| formula | symmetry | case | method | remark | result |
|---|---|---|---|---|---|
| KVMoF6 | Pmmm, No. 47 | - | r2SCAN+U+rVV10 | - | cell volume per atom 15.5 Å3/atom |
| Bi4NiCoO8 | P4/n, No. 85 | - | r2SCAN | - | magnetization M 0.00 Bohr magnetons per atom |
| Li2MgGe | R-3m, No. 166 | - | r2SCAN | - | magnetization M 0.00 Bohr magnetons per atom |
| AgCoO2 | P6_3/mmc, No. 194 | - | r2SCAN+U | - | magnetization M 0.00 Bohr magnetons per atom |
| CsBi2F7 | C2/c, No. 15 | - | r2SCAN | - | density 6.49 g/cm3; energy above the convex hull of competing phases 5 meV per atom; cohesive energy E_c 3.85 eV/atom |
| TiAsSe | C2/m, No. 12 | - | r2SCAN+rVV10 | - | bulk elastic modulus 109 GPa |
| K4ZnP2 | R-3m, No. 166 | - | LAK | - | density 1.98 g/cm3; energy above the convex hull of competing phases -86 meV per atom |
| CaAlSiH | P3m1, No. 156 | - | r2SCANh | - | calculated electronic band gap 1.04 eV |
| MnCrI5 | P-1 | - | r2SCAN+U+rVV10 | - | cell volume per atom 33.6 Å3/atom |
| BaBOF3 | Cc, No. 9 | start: r²SCAN | GW (G₀W₀@r2SCAN) | - | calculated electronic band gap 11.06 eV |
| Na2CdSe2 | Pbcn, No. 60 | - | r2SCAN+rVV10 | - | formation enthalpy -1.04 eV/atom |
| ScRh4Al3 | I4/mmm | - | r2SCAN | - | formation enthalpy -1.16 eV/atom |
| BeIn2At4 | Fd-3m, No. 227 | - | r2SCAN+rVV10 | - | magnetization M 0.00 Bohr magnetons per atom |
| Er3Ir11B4 | P6/mmm, No. 191 | - | PBE | - | cell volume per atom 14.8 Å3/atom |
| Ba3NiO4 | R3c, No. 161 | - | r2SCAN+U | the magnetic order is undecided | largest site-resolved magnetic moment 1.47 Bohr magnetons; μ_0M_s 0.16 T; FM stabilisation energy against the most favourable competing order 0.0 meV per magnetic atom |
| Na2RuIrO6 | R-3, No. 148 | - | HSE06 | - | E_g^HSE06 1.65 eV |
| Mn2Fe6O11 | P2, No. 3 | - | r2SCAN+rVV10 | - | cell volume per atom 10.3 Å3/atom |
| Eu2CrTaO6 | Fm-3m, No. 225 | - | r2SCAN+U | - | formation enthalpy -3.17 eV/atom |
| TcF6 | R-3m | - | r2SCAN+rVV10 | - | cell volume per atom 17.4 Å3/atom |
| SrNi2Si2 | I4/mmm, No. 139 | NM calculation | r2SCAN | - | cell volume per atom 16.7 Å3/atom |
| Sc3Ni2Al3 | P-62m, No. 189 | - | PBE | - | density 4.00 g/cm3; energy above the convex hull of competing phases 71 meV per atom; cohesive energy E_c 4.55 eV/atom; N(E_F) 0.67 per eV per atom |
| Fe5Rh3O12 | P1, No. 1 | - | r2SCAN+U | - | magnetization M 0.75 Bohr magnetons per atom |
| Dy3Au8In5 | Pm-3m, No. 221 | - | PBE | - | shear modulus 13.7 GPa; Young's modulus E 39 GPa |
| GaI | Fm-3m, No. 225 | - | r2SCAN | - | magnetization M 0.00 Bohr magnetons per atom |
| Th2(CN2)N2 | P-3m1, No. 164 | - | r2SCANh | - | calculated lowest direct bandgap 3.08 eV; density 7.72 g/cm3 |
| MnCl2 | I-42d, No. 122 | - | PBE+U | - | largest site-resolved magnetic moment 4.36 Bohr magnetons; μ_0M_s 0.00 T; FM stabilisation energy against the most favourable competing order -33 meV per magnetic atom |
| TlNiBr3 | P6_3/mmc, No. 194 | - | r2SCAN+rVV10 | - | cell volume per atom 26.3 Å3/atom |
| cubic KMnF3 | - | - | HSE06 | - | formation enthalpy -2.94 eV/atom |
| K6MgSi8 | Pa-3, No. 205 | - | HSE06 | - | calculated lowest direct bandgap 2.61 eV |
| Na5Mn6Pd12O36 | P2/m, No. 10 | - | r2SCAN+U | - | cell volume per atom 13.5 Å3/atom |
| Rb2Ca9Se9 | I4/mmm, No. 139 | - | r2SCAN | - | formation enthalpy -2.04 eV/atom |
| Fe7B3 | P6_3mc, No. 186 | - | PBE | - | largest site-resolved magnetic moment 1.94 Bohr magnetons; μ_0M_s 1.60 T; magnitude of the spin polarization at the Fermi level 41 %; FM stabilisation energy against the most favourable competing order 87 meV per magnetic atom |